Calculated properties

## La2AcNpO8 (lanthanum actinium neptunium oxide) (C2/c), element: Np
harmonic phonons in HSE06 (as a correction to r2SCAN's) results
HSE06 frequency of the softest zone-centre optic mode (negative when imaginary): 47 cm^-1
highest Γ-point phonon frequency without LO-TO splitting (HSE06): 777 cm^-1
HSE06-calculated lowest vibrational frequency among modes that double the unit cell (negative for an unstable mode): 21 cm^-1
minimum phonon frequency ω_min from the HSE06 hybrid functional (negative if imaginary, otherwise 0): 0 cm^-1
highest HSE06 phonon frequency: 778 cm^-1
HSE06 mean phonon frequency ⟨ω⟩: 287 cm^-1